TM run on AuSn₂Sb (112̄0) (R3̄m, no. 166), thickness t = 4.2 Å finished: density of states within about 0.2 eV of the Fermi level = 0.498 states/eV per atom
HSE12s run on CaYPd₄Al₂ (112̄0) (P6̄m2, no. 187), thickness t = 8.6 Å finished: density of states within about 0.2 eV of the Fermi level = 0.431 states/eV per atom
vdW-DF2 run on U₂O₂Te (I4/mmm, no. 139) (remark: doubtful) finished: density of states within about 0.2 eV of the Fermi level = 1.618 states/eV per atom, spin polarisation near the Fermi level = 96.64 %
DFT (r2SCAN) run on CaAu₂In (101̄0) (P6₃/mmc, no. 194), thickness t = 12.2 Å finished: density of states within about 0.2 eV of the Fermi level = 0.474 states/eV per atom